Calculated properties

At the rev-vdW-DF2 level, the Ge_Ir defect 4.4 Å below the Ir(111) surface shows a height of Ge relative to the top atomic plane of the clean surface of -4.41 angstrom, an off-center displacement of Ge of 0.01 angstrom, a shortest d(Ge–Ir) of 2.73 angstrom, a Bader charge of the germanium atom of 0.67 e and a maximum host-atom displacement of 0.03 angstrom.
At the r²SCAN+rVV10//rev-vdW-DF2 level, SiI2CH2CHCH2 adspecies on the Si-terminated (011) surface of PtSi (cell axes b < a < c) (remark: the same calculation in rev-vdW-DF2 missed its lab check) shows a formation energy (gas-phase reference states: CH4, SiH4, HI, H2) of -1.16 eV.
At the rev-vdW-DF2 on r²SCAN+rVV10 geometries level, one HF molecule in amorphous SiO2 (low density) (energetically preferred site in one glass model, centered 2.63 Å from the nearest atom of the unperturbed network, closest approach H–O at 1.71 Å) (remark: not checked against measurements; the glass is a bond-switching model) shows an incorporation energy E_inc (free-gas reference, negative means bound) of -0.42 eV.
At the ωB97X-D3(BJ) level, gaseous InH2(SMe)⁺ (doublet, cation of: dihydrido(methanethiolato)indium) shows a distance between the central In atom and a coordinating H atom of 1.672 angstrom, an In–S distance of 2.635 angstrom, a H-In-H bond angle of 155 °, a smallest H–In–S bond angle of 101 ° and a θ_max(H–In–S) of 104 °.
According to r²SCAN on r²SCAN+rVV10 geometries, a surface Si atom (bonded to 4 N; 3.2 Å below the surface's top heavy atom; one of 6 alike) of Si3N4(10-10) (β phase, NH2: 4.5 nm⁻², NH: 4.5 nm⁻²) has a ground-state q_Bader(Si) of 3.08 e and a Bader charge of Si with the core hole (hole charge included) of 3.05 e.
At the scalar-relativistic r²SCAN level, an isolated neutral Tc–Sn atom pair (lowest-energy state found, separate α and β spatial orbitals) shows a ⟨S**2⟩ at r = 1.4 Å of 0.75, a ⟨S**2⟩ at r = 1.5 Å of 3.78, a ⟨S**2⟩ at r = 1.6 Å of 3.78, a ⟨S**2⟩ at r = 1.8 Å of 3.84, a ⟨S**2⟩ at r = 2 Å of 3.93 and a ⟨S**2⟩ at r = 2.2 Å of 4.16.
At the scalar-relativistic r²SCAN level, an isolated pair of neutral Tc and Te atoms (lowest electronic state found, positive if the Te end is positive) shows a dipole moment with the atoms 0.8 Å apart of 2.65 D, a dipole moment with the atoms 0.9 Å apart of 1.81 D, a dipole moment with the atoms 1 Å apart of 1.59 D, a dipole moment with the atoms 1.1 Å apart of 1.31 D, a dipole moment with the atoms 1.2 Å apart of 0.86 D and a dipole moment with the atoms 1.3 Å apart of 1.90 D.
At the TASK on r²SCAN geometries level, GaAs (F-43m) with Zn replacing 3.7% of the Ga atoms (8.1×10²⁰ cm⁻³) (periodically repeated neutral dopants, lattice constants fixed at the undoped r2SCAN values, no SOC) (remark: the same calculation in HSE06 missed its lab check) shows a Burstein–Moss shift of the undoped host at the same hole concentration in the rigid-band approximation of 0.465 eV, an optical m* (undoped host, RBA, same hole density p) of 0.404 m_0 and an unscreened plasma energy E_p for an equal density of holes in the frozen band structure of the undoped crystal of 1.67 eV.
According to r²SCAN+rVV10, the reaction Si-O + HF → Si-F + H-O of one molecule with one Si-O bond in Si2N2O with an amorphous structure (precursor complex at one typical site, r(Si–O) = 1.64 Å, first shell of attacked Si: 1 O + 3 N, of leaving O: 2 Si, θ(Si–O–Si) = 122°) (remark: a learned potential made the glass) has a Bader atomic charge Q of the attacked silicon centre of 3.11 e, a Bader effective charge of the departing O atom of -1.64 e, a q_Bader(F of the molecule) of -0.80 e and a Bader charge q(H) of the transferred atom of 0.69 e.
At the ωB97M-V/SMD//B3LYP-D4 level, the first intermediate in the aqueous cleavage of the Si-O bond of Si(OH)F2-OSiH3 (a cluster model of SiO2) by F⁻ (2 further explicit waters, etchant at 1 mol/L, associative path; at this point: adduct) shows a bond order (Wiberg) of the Si–O linkage to the departing fragment of 0.66, an IAO partial charge of the central Si of 2.00 e and an IAO-derived partial atomic charge on the O being displaced of -1.02 e.
According to PBEsol on HSE06 geometries, interstitial vanadium in diamond cubic elemental silicon (space group No. 227) (charge +1, spin 2, about D2d symmetry, nucleus: Si with 4 Si at 2.35 to 2.36 Å, 6.1 Å from the atom with the most spin, mean of 8 alike) (remark: the ground state is unsure; not a gapped ground state in this method; the isotropic part lacks core polarization) has a ²⁹Si isotropic hyperfine coupling constant of -2.25 MHz and an axial component b of the ²⁹Si hyperfine tensor (A∥ = a + 2b) of -0.19 MHz.
According to PW6B95-D3(BJ)//ωB97X-D3(BJ), the complex of Al(CH3)3 with atomic hydrogen that precedes the gas-phase abstraction yielding Al(CH2)(CH3)2 and H2 (doublet spin state) (remark: not checked against measurements) has an enthalpy at 298 K with respect to the infinitely separated reactants of -36.3 kJ/mol.
At the r²SCAN level, an SnS-type monolayer of GeS (at -1% biaxial strain, relaxed from a polar start) (remark: not checked against measurements) shows a lattice parameter (armchair) of 4.643 angstrom, a lattice constant along the zigzag direction of 3.500 angstrom, an out-of-plane distance Δz between the two surface atomic planes of 2.61 angstrom, a polar displacement of the metal atoms along the armchair direction of 0.710 angstrom, a 2D polarization (in-plane) of 564 pC/m and an effective charge per metal atom averaged over the polar displacement of 4.0 e.
According to PBE0-D3(BJ)//ωB97X-D3(BJ), the gas-phase ion-pair formation e⁻ + InMe(OH) → InMe⁺ + OH⁻ + e⁻ (remark: not checked against measurements) has a thermodynamic threshold energy at 0 K of 8.14 eV.
According to scalar-relativistic ωB97M-V, an isolated neutral As–Kr atom pair (lowest state found, referenced to the free atoms) (remark: not checked against measurements) has an interaction energy ΔE_int at 3.5 Å of 0.037 eV and an interaction energy ΔE_int at 3.75 Å of 0.004 eV.
According to r²SCAN+rVV10, a 2-atom Ir cluster on monolayer MoTe2 (lowest form found, unreacted with the surface) (remark: this method missed its lab check; rests on an intact structure that is metastable against reacting with the surface) has an E_b = [n E_adatom/slab − E_cluster/slab − (n − 1) E_slab]/n of 0.20 eV, a binding energy of one atom to the rest of the adsorbed cluster, relative to an isolated adatom (positive if bound) of 0.39 eV, an energy per atom relative to the bulk metal of 3.95 eV and a per-atom atomization energy of the supported cluster, to free atoms and the bare surface of 3.63 eV.